optB86b-vdW+U run on BaPbSn2O6 (space group Pmm2) finished: average volume per atom = 14.2 Å³/atom